Q: What does r²SCAN+U give for La3Np2O10 (space group P-1)?
A: The E_VBM − E_VBM(opposite spin) is 0.80 eV and the width of the fully spin-polarized energy window above the CBM is 0.52 eV.

Q: What does r2SCAN meta-GGA give for orthorhombic WMo (space group Imma)?
A: The modulus of rigidity is 144 GPa, the E is 372 GPa, the Poisson's ratio is 0.29, the density ρ is 14.7 g cm⁻³, the hydrostatic bulk modulus is 297 GPa and the universal elastic anisotropy (AU) is 0.10.

Q: What does r²SCAN+rVV10 give for monoclinic bismuth diselenide (BiSe2) (space group C2/m)?
A: The average volume per atom is 29.4 Å³ per atom.

Task: estimate the r2SCAN meta-GGA result for V4Mn2Ga3C3 (space group C2/c).
Answer: nearest-neighbour V–C distance 1.99 Å, nearest-neighbour Mn–C distance 2.05 Å and nearest-neighbour Mn–Ga distance 2.64 Å